DFT results

BEEF-vdW gives Hf2ZrSSe5 (Cm) a volume per atom of 27 Å³/atom.